DFT results

| formula | symmetry | functional | mean distance from Ge to its 12 nearest neighbours [Å] | mean distance from Sn to its 12 nearest neighbours [Å] |
|---|---|---|---|---|
| Cu₁₀SnGe | C2/m | r2SCAN | 2.610 | 2.665 |